Crystal  Space group  Case  Theory  Remark  Result  observed
InSe2SnZn3  R-3m, no. 166  -  PET-OMat-S (machine-learned potential)  -  formation energy per atom -0.07 eV/atom  -
BiSb3Se4Te2  R3m, no. 160  -  LDA  -  orientationally averaged effective hole mass (harmonic average) 0.308 m_0  -
CuAlSe2  R3m  -  r2SCAN+D3(BJ)  doubtful  300 K lattice thermal conductivity (LTC) transverse to the c axis 5.000 W/mK; κ_L along the c axis at 300 K 2.505 W/mK  -
Ca3S2BrCl  Cm  -  HSE06  -  theoretical energy band gap 4.27 eV  -
CdInNSc2  P4/mmm, no. 123  -  PBEsol  -  lowest optical-branch frequency at the BZ center (negative for an imaginary mode) 76.09 cm-1; basal-plane ρ_e-ph at 300 K 24.15 micro-ohm cm; c-axis ρ_e-ph at 300 K 29.16 micro-ohm cm; electron-phonon coupling constant λ 0.334; mean free path l_e of conduction electrons at 300 K 6.859 nm  -
CuMoPt2  P4/mmm, no. 123  -  EAM (force field)  -  c44 74.35 GPa; Poisson's ratio (Hill) 0.388; polycrystalline P-wave velocity 4.024 km s⁻¹; transverse elastic wave velocity in the polycrystal 1.723 km s⁻¹; Debye temperature (elastic) 238.7 K  -
hcp Ti  -  -2.4% uniaxial strain parallel to [1-100]  GFN1-xTB (tight binding)  -  E_strain 5.058 meV per atom; uniaxial stress (tension positive) -4.158 GPa  -
orthorhombic GeNi  Pnma, no. 62  -  PBEsol  -  lowest optical-branch frequency at the BZ center (negative for an imaginary mode) 105.8 cm-1  -
Ga2LaMg  P4/mmm, no. 123  -  HSE06  -  c33 110.5 GPa; c44 47.04 GPa; Poisson's ratio (Hill) 0.201; polycrystalline P-wave velocity 4.525 km s⁻¹; transverse elastic wave velocity in the polycrystal 2.767 km s⁻¹; Debye temperature (elastic) 318.5 K  -
BaAl2Si2O8  P-3  -  rigid-ion Morse (force field)  without LO-TO splitting  highest Γ-point phonon frequency 991 cm-1  -
Al6BGaN8  P-4m2, no. 115  biaxial ε_∥ = +2%, (001) plane  TM  -  E_strain 6.896 meV per atom; direction-averaged in-plane stress σ_ip (positive for tension) 5.502 GPa  -
FPrS  P4/nmm, no. 129  -  mBEEF  -  net magnetic moment μ 0.67 Bohr magnetons per atom  -
AuI2K3  I4/mmm, no. 139  -  rev-vdW-DF2  without LO-TO splitting  highest Γ-point phonon frequency 122 cm-1  -
Ag3VS2Se2  Cmm2  on the lattice of Na3VS2Se2  r2SCAN  -  mean distance to the closest neighbouring atom 2.445 Å; average distance from the Ag site to its 4 nearest neighbors 2.846 Å  -
BrF2K  P6_3/mmc, no. 194  -  HSE06  -  formation energy per atom -1.81 eV/atom  -
Ag2CaIn  Fm-3m, no. 225  -  LDA  doubtful: it includes the strain energy of another functional's geometry  formation energy per atom -0.32 eV/atom  -
AuGaHf4N2  P-6m2, no. 187  -  PET-MAD-S 1.6 (machine-learned potential)  -  V/N 15.6 Å3/atom  -
B4 MgSe  -  biaxial ε_∥ = -4.5%, (10-10) plane  HSE06  -  theoretical energy band gap 3.56 eV  unstrained MgSe (zinc blende, F-43m): band gap = 4.05 eV (300 K)
Cu2SiSr  P6_3/mmc, no. 194  -  r2SCAN+SOC  -  V/N 19.5 Å3/atom  -
AgAuZr2  Cmmm, no. 65  -  r2SCAN  -  theoretical density 10.38 g cm⁻³; mean distance to the closest neighbouring atom 3.012 Å; cell length a 6.069 Å; b-axis lattice constant 8.439 Å; unit cell dimension c 3.044 Å; average distance from the Ag site to its 12 nearest neighbors 3.021 Å  -
TaAg  C2/m  -  PET-OMat-S (machine-learned potential)  -  max. Γ phonon freq. (computed cell) 173.3 cm-1  -
CuSScSe  P3m1, no. 156  -  LDA  doubtful: it includes the strain energy of another functional's geometry  formation energy per atom -1.26 eV/atom  -
KLaO2  R-3m  -  PBE0@PBE  -  theoretical minimum direct band gap 6.186 eV  -
B2C2Mg  Pnnm, no. 58  -  r2SCAN  -  theoretical energy band gap 1.60 eV  -